Crystal & Space group & System & Method & Surface energy [J m⁻²] \\
\hline
L10 PdCd (110) surface & - & - & PBE & 0.98 \\
CsCu(OH)2 & P21/c & (110) surface & r²SCAN+rVV10 & 0.28 \\
Ba1 N3 Th2 (0001) surface & P-3m1 & - & r2SCAN & 0.78 \\
cubic antiperovskite Ba$_{3}$SbN (110) surface & Pm-3m & alt. termination & PBE & 0.78 \\
La2 Rh1 (100) surface & I4/mcm & - & PBE & 0.54 \\
Ac1 Ge2 Pt2 (100) surface & I4/mmm & - & r2SCAN & 1.09 \\
Na1 Pd4 Sr1 (130) surface & Cmmm & - & LDA & 1.18 \\
As7 Tc3 (110) surface & Im-3m & - & r2SCAN & 0.92 \\
KCu2Se2 & I4/mmm & (103) surface & PBE & 0.21 \\
Ba1 Ni1 Sn3 (100) surface & I4mm & ISPIN = 1 & PBE & 0.57 \\
O1 Pd1 Sc3 (100) surface & Pm-3m & - & r2SCAN & 1.23 \\
Pb1 Pd1 Y1 (100) surface & F-43m & alt. termination & r²SCAN+rVV10 & 1.25 \\